First-principles data

r2SCAN meta-GGA run on ZnInGa4 (space group C2/m) finished: electrons per atom (filled shells, Ga 4s) = 1.2, band centre from the Fermi level (filled shells, Ga 4s) = -5.85 eV, electrons per atom (filled shells, Ga 4p) = 2.1, band centre from the Fermi level (filled shells, Ga 4p) = -3.97 eV
r2SCAN meta-GGA run on Y₄RhAu₃ (space group P4/mmm, no. 123) finished: wavelength (dip in reflectance) = 480 nm, reflectance (dip in reflectance) = 30 %
r2SCAN meta-GGA run on Ni9CuGa2 (space group P4/mmm) finished: mean Bader charge (Ni) = -0.11 e, mean Bader charge (Cu) = 0.04 e, mean Bader charge (Ga) = 0.46 e
r2SCAN meta-GGA run on USnN (space group P4/nmm, no. 129) finished: electrons per atom (filled shells, U 6d) = 2.0, band centre from the Fermi level (filled shells, U 6d) = -3.92 eV, electrons per atom (filled shells, U 5f) = 2.8, band centre from the Fermi level (filled shells, U 5f) = -1.28 eV, electrons per atom (filled shells, Sn 5s) = 1.4, band centre from the Fermi level (filled shells, Sn 5s) = -6.94 eV
r2SCAN meta-GGA run on RbAcCuO₃ (space group C2/m, no. 12) finished: electron density of states mass = 7.7 m_e, effective density of conduction states at 300 K = 5.4e+20 per cm³, distance to the next conduction band of its spin = 0.00 eV, hole mass = 0.80 m_e, hole density of states mass = 4.6 m_e, effective density of valence states at 300 K = 2.5e+20 per cm³
r2SCAN meta-GGA run on CrNpOS2 (space group C2/m) finished: theoretical band gap = 0.0 eV
r2SCAN meta-GGA run on Ta₂MoCo (space group Fm-3m, no. 225) finished: permittivity at 633 nm (ε1) = 11, permittivity at 633 nm (ε2) = 33
r2SCAN+U run on Sr4Mn3O10 (space group Cmce) finished: largest spin moment within a sphere = 2.53 μB, mean spin splitting in the top 1 eV of filled states = 0.006 eV, mean spin splitting in the bottom 1 eV of empty states = 0.003 eV
r2SCAN meta-GGA run on Zr3Au4Al2 (space group C2/m) finished: bulk modulus = 137 GPa
r2SCAN meta-GGA run on Na₂PbSnF₆ (space group R3, no. 146) finished: hole mass (in the ab plane) = 4.9 m_e, hole mass (along c) = 3.0 m_e
r2SCAN+rVV10 shifted to the HSE06 gap run on lithium tetraiodogallate (LiGaI₄) (space group P2₁/c, no. 14) finished: onset of direct absorption at 1 per μm = 3.60 eV, theoretical onset above band gap = 0.19 eV, onset of direct absorption at 10 per μm = 3.89 eV, direct absorption at 589 nm = 0.00 per μm, efficiency of an ideal solar cell 0.5 μm thick by direct absorption = 0.9 %
r2SCAN+rVV10 run on HoInTe2 (space group R-3m) finished: interband ε2 (0.5 eV) = 0.00, interband ε2 (0.75 eV) = 0.01, interband ε2 (1 eV) = 0.00, interband ε2 (1.25 eV) = 0.04, interband ε2 (1.5 eV) = 0.20, interband ε2 (2 eV) = 2.4